Calculated properties

tetragonal scheelite bismuth orthovanadate was studied in HSE, where its computed band gap E_g equals 3.26 eV.